First-principles data

crystal, system, method, remark, minimum single-hop barrier [eV]
added Pt atom in a-TiB2, "inserted into the largest voids, then relaxed, average over sites", RPBE on r2SCAN geometries, the same calculation in r2SCAN missed its lab check; a learned potential made the glass; the glass settled further at some sites; single hops understate the barrier to diffusion, 1.95
added Re atom in a-Ru50Zr50, "inserted into the largest voids, then relaxed, average over sites", PBEsol on r2SCAN geometries, the same calculation in r2SCAN missed its lab check; a learned potential made the glass; single hops understate the barrier to diffusion, 1.05